Calculated properties

amorphous Si34.6O57.5N7.8 | DFT-HSE06 (remark: a learned potential made the glass) | computed band gap including tail states: 5.59 eV
amorphous Si57Sc29Al14 oxynitride with 21% N | DFT-HSE06 (remark: a learned potential made the glass) | computed band gap including tail states: 4.73 eV